Computed values

Within r2SCAN+rVV10, a free-standing (112) film of 8 cation layers cut from tetragonal (P42/nmc) ZrO2 (indexed on a 3.6 × 3.6 × 5.2 Å cell, with 1 × (O replaced by 2 F) on each face per 37 Å² cell) (remark: the same calculation in HSE06 missed its lab check; it may have no barrier to the lower form; only metastable; the k-mesh can miss a band edge) is found to have an ionisation energy (from the bulk band edge, mean of both faces) of 8.79 eV.
a freestanding HfO$_{2}$ membrane with (112) faces and 8 cation layers, derived from the tetragonal P42/nmc polymorph (reference cell for hkl: 3.6 × 3.6 × 5.2 Å, adsorbate loading per face: 1 NH$_{3}$ per 36 Å²) was studied in r2SCAN+rVV10 (remark: not checked against measurements; it may have no barrier to the lower form; sensitive to the arrangement of H; only metastable; the k-mesh can miss a band edge), where its ionisation energy (mean of both faces) equals 6.04 eV, its electron affinity (mean of both faces) equals 2.29 eV and its calculated band gap (counting any surface states) equals 3.75 eV.